First-principles data

r2SCAN meta-GGA gives Pt$_2$Ga$_7$Si (P-4m2) an average volume per atom of 17.6 Å³/atom.

r2SCAN meta-GGA gives Ti4CoGa5 (P4/mmm) an average volume per atom of 14.7 Å³/atom.